Calculated properties

4H-SiC, Cr substituting for Si (Cr$_{Si}$), 4H polytype, charge -1, spin 3/2, on the quasi-cubic site of Si, about Cs symmetry, nucleus: C with 3 Si at 1.83 to 1.86 Å and 1 Cr at 2.00 Å, 2.0 Å from the atom with the most spin, mean of 2 alike / r2SCAN on HSE06 geometries (remark: in a test radical the isotropic part was over 25% off the all-electron value) / ¹³C isotropic hyperfine parameter a$_{iso}$ -12.1 MHz / axial component b of the carbon-13 hyperfine tensor (A∥ = a + 2b) -1.10 MHz